We ran HSE06 hybrid DFT on N on O's site next to N on O's site in α-Al2O3 in R-3c (remark: shallow levels aren't counted) and found that its lowest charge at which the defect is stable is -2 e.
When hydrogen at an interstitial site (H<sub>i</sub>) in AgIn<sub>2</sub>PSe<sub>2</sub> in No. 119 (growth conditions most conducive to defect formation) is calculated with r²SCAN+rVV10 with HSE06 band edges, the E<sub>f</sub>(q = +1, E<sub>F</sub> = E<sub>VBM</sub>) is 0.79 eV, the E<sub>f</sub>(q = 0, E<sub>F</sub> = E<sub>VBM</sub>) is 1.64 eV and the E<sub>f</sub>(q = -1, E<sub>F</sub> = E<sub>VBM</sub>) is 2.81 eV.